Task: estimate the B3LYP-D4/C-PCM with 12 explicit outer waters result for the [Sr(C6H5O2)(H2O)7]⁺ cation in water (square antiprismatic, singlet, ligand bound by 1 phenolic O, protonated at phenolic O; ligand, in any protonation state: catecholate).
Answer: mean Sr–O(phenolic) bond length 2.591 Å, mean bond length ⟨Sr–Ow⟩ 2.679 Å, H-bond count with outer waters (solute as donor) 12 and hydrogen-bond number NHB (donor: outer waters, acceptor: solute) 8